DFT results

cadmium zinc oxide CdZn3O4 in No. 31, Mg_Cd defect, on 1 of 4 sublattice sites / DFT (r2SCAN) / lattice parameter a: 6.612 angstrom / b: 5.723 angstrom / length of lattice vector c: 5.301 angstrom / ⟨dNN⟩ (dopant site, 4-fold coordination): 1.990 angstrom / change in cell volume per atom: -1.949 %
scandium indium gallium nitride ScIn2Ga3N6 in No. 156, C_N defect (next to 3 Ga and 1 Sc), on 1 of 24 sublattice sites / DFT (r2SCAN) / lattice parameter a: 3.371 angstrom / length of lattice vector c: 16.26 angstrom / ⟨dNN⟩ (dopant site, 4-fold coordination): 2.080 angstrom / change in cell volume per atom: 0.452 %
rutile SnO2 in P42/mnm, Cr substituting for Sn, 1 in 8 / DFT (r2SCAN) / lattice parameter a: 4.718 angstrom / length of lattice vector c: 3.171 angstrom / ⟨dNN⟩ (dopant site, 6-fold coordination): 1.949 angstrom / change in cell volume per atom: -2.687 %
Ga2AlP2As in No. 1 / DFT (r2SCAN) / lattice parameter a: 3.911 angstrom / b: 6.768 angstrom / length of lattice vector c: 10.34 angstrom
cadmium mercury zinc telluride Cd3HgZn4Te8 in No. 160, vanadium substituting for zinc (site 2 of 4), on 1 of 12 sublattice sites / DFT (r2SCAN) / lattice parameter a: 4.483 angstrom / length of lattice vector c: 88.14 angstrom / ⟨dNN⟩ (dopant site, 4-fold coordination): 2.753 angstrom / change in cell volume per atom: 0.429 %
V2O3 in R-3, Ti substituting for V (site 2 of 3), 6.25% Ti / DFT-PBEsol / lattice parameter a: 4.789 angstrom / length of lattice vector c: 14.73 angstrom / ⟨dNN⟩ (dopant site, 6-fold coordination): 1.986 angstrom / change in cell volume per atom: 0.716 %
Y-Ru-Zn compound YRuZn2 in No. 139, Hg_Zn defect, on 1 of 16 sublattice sites / DFT (r2SCAN) / lattice parameter a: 4.044 angstrom / length of lattice vector c: 8.301 angstrom / ⟨dNN⟩ (dopant site, 12-fold coordination): 2.945 angstrom / change in cell volume per atom: 1.325 %
potassium vanadium oxide K3V5O14 in No. 157, S_O defect (site 1 of 4), on 1 of 28 sublattice sites / DFT (r2SCAN) / lattice parameter a: 8.650 angstrom / length of lattice vector c: 5.269 angstrom / mean shortest interatomic distance from the doping site: 2.078 angstrom / change in cell volume per atom: 4.183 %
Sr2PdGa10 in I4/mmm, K substituting for Sr, 1 in 4 / DFT (r2SCAN) / lattice parameter a: 4.387 angstrom / length of lattice vector c: 27.03 angstrom / ⟨dNN⟩ (dopant site, 16-fold coordination): 3.411 angstrom / change in cell volume per atom: 0.314 %
Sc-Hf-Zn compound Sc2HfZn6 in No. 191 / DFT (r2SCAN) / lattice parameter a: 7.457 angstrom / length of lattice vector c: 3.147 angstrom / D_calc: 7.240 g cm⁻³ / mean nearest-neighbor separation: 2.634 angstrom / shortest interatomic contact: 2.480 angstrom
barium antimonide BaSb in No. 189 / DFT (r2SCAN) / lattice parameter a: 9.320 angstrom / length of lattice vector c: 6.976 angstrom
strontium silver telluride SrAg2Te2 in No. 15 / hybrid DFT (HSE06) / lattice parameter a: 5.089 angstrom / b: 17.87 angstrom / length of lattice vector c: 6.995 angstrom / D_calc: 5.844 g cm⁻³ / mean nearest-neighbor separation: 2.866 angstrom / β (conventional cell): 93.58 degrees